At the r2SCAN+U level, K2SrNpF8 (space group Pmmm) shows a size of the spin moment per neptunium atom with spin-orbit interaction included of 2.49 μ_B and a total spin magnetic moment with spin-orbit coupling of 2.88 μB per formula unit. At the DFT-r2SCAN level, TaNiPd2 (space group I4/mmm, tetragonal) shows a real relative permittivity (n² − k²) at 633 nm of 19 and an absorptive part ε2 of the complex permittivity for 633 nm light of 30. At the DFT-r2SCAN level, YHfF7 (space group P21) shows a bulk elastic modulus of 54 GPa. At the r2SCAN+rVV10 level, C30H20Co2N6O8 (space group P-1, triclinic) shows a me* of 24.00 m_0. At the DFT-r2SCAN level, LiCd2(SeO3)2(OH) (space group P21/c) shows a magnitude of CQ(H) of 0.287 MHz and a frequency of the uppermost H NQR line of 0.217 MHz. At the DFT-r2SCAN level, Mg2Ag12Ga7 (space group P-3, trigonal) shows a DOS(EF) of 0.30 per eV per atom. According to r2SCAN+U, Ag5Cr2F12 (space group C2/m, monoclinic) has a per-atom electron population of the occupied Ag(4d) states of 9.8, an occupied Ag 4d band centre relative to the VBM of -1.30 eV, a per-atom electron population of the occupied Cr(3d) states of 3.9, an occupied Cr 3d band centre relative to the VBM of -3.41 eV, a per-atom electron population of the occupied F(2p) states of 5.6 and an occupied F 2p band centre relative to the VBM of -4.61 eV. According to DFT-HSE06, Eu2BiNbO6 (space group C2/m, monoclinic) has a theoretical band-gap energy of 1.3 eV. At the r2SCAN+rVV10 shifted to the HSE06 gap level, Rb2TcCl6 (space group I4/mmm, tetragonal) shows an absorption threshold for vertical transitions at α = 10 μm⁻¹ of 3.54 eV, a direct optical absorption coefficient α at λ = 589 nm of 0.00 per μm and an ideal solar conversion efficiency of a 0.5 micron thick PV cell without phonon-assisted absorption of 0.9 %. According to DFT-r2SCAN, Ti2FeGa (space group P4/mmm, tetragonal) (remark: metallic, and in good metals electrons carry most of the heat) has a K/G of 1.97, a longitudinal acoustic velocity of 5.91 km/s, a sound velocity vT (shear mode) of 3.25 km/s, a mean sound speed of 3.63 km/s, a Debye temperature of 442 K and a glass limit of κ_lat of 1.2 W m-1 K-1. At the r2SCAN with spin–orbit coupling level, Fe7ZnAl4 (space group P-3m1, trigonal) shows an anisotropy constant K of 0.49 MJ/m³, a magnetic anisotropy ΔE of 0.066 meV per magnetic atom, a μ₀H_a of 0.96 T, a κ (magnetic hardness) of 0.61, a BH_max limit of 332 kJ/m³ and a spin magnetization of 1.29 T. At the r2SCAN shifted to the HSE06 gap level, NaPdZr2F11 (space group C2/m) shows a n∞ of 1.50, an electronic contribution to the dielectric constant of 2.26, a refractive index at 589 nm of 1.52, a long-wavelength Δn of 0.029, a birefringence at 589 nm of 0.031 and a constringence of 57.